Calculated properties

formula, symmetry, system, functional, remark, ΔH_f [eV atom⁻¹]
NbW3S7Se, "P3m1, #156", -, DFT (LDA), doubtful: it includes the strain energy of another functional's geometry, -1.0
Ni5Al3, "Cmmm, #65", -, hybrid DFT (HSE06), doubtful: it includes the strain energy of another functional's geometry, -0.6
AgBiTe2, "R3m, #160", -, hybrid DFT (HSE06), doubtful: it includes the strain energy of another functional's geometry, -0.1
LaPd6Pb, P4/mmm, -, MACE-MPA-0 (machine-learned potential), -, -0.5
Sb3Te4, "P63/m, #176", -, DFT (LDA), doubtful: it relaxed to a cell whose proportions differ from the given one's by over 8%, 0.1
CaGa2GeO6, "R-3, #148", -, MACE-MPA-0 (machine-learned potential), -, -2.2
HfNi7, "P-6m2, #187", -, PET-OMat-S (machine-learned potential), -, -0.2
CsRbReO4, I-4, -, DFT (LDA), -, -2.0
KLi3H4Se4, "P2, #3", -, hybrid DFT (HSE06), -, -0.7
Co2Pt5Pd3Si5, "R3m, #160", -, DFT (r2SCAN), -, -0.2
Ni6AlSe2, "I4mm, #107", -, MS1, doubtful: it includes the strain energy of another functional's geometry, -0.3
FeGe4S2Te3, Cm, -, DFT (r2SCAN), doubtful: it includes the strain energy of another functional's geometry, 0.0
Pb2CdTe3, I4/mmm, -, DFT (PBEsol), -, -0.3
MgCdH4F8, F222, -, DFT (r2SCAN), -, -2.3
MgNi5, Cmmm, -, optPBE-vdW, doubtful: it includes the strain energy of another functional's geometry, -0.1
PdCo2AsTe, "P21/m, #11", -, DFT (PBEsol), -, -0.3
Pt2PbGa2, P63/mmc, -, MACE-MPA-0 (machine-learned potential), -, -0.5
Fe6CSi2, "P-62m, #189", magnetic ordering: ferromagnetic, hybrid DFT (HSE06), -, 0.0
MnCu2Sn, "I4/mmm, #139", -, MACE-MPA-0 (machine-learned potential), not the ground state, 0.0
TaIr8, "I4/mmm, #139", -, SG4, -, -0.2
TaPd8, "I4/mmm, #139", -, MS-B86bl, -, -0.3
PbAl2ZrO6, R32, -, DFT (r2SCAN), -, -2.8
Mo6AlSi, "P4/mmm, #123", -, r²SCAN-L, -, 0.1
Cd3Mg2STe4, Cm, -, hybrid DFT (HSE06), -, -0.8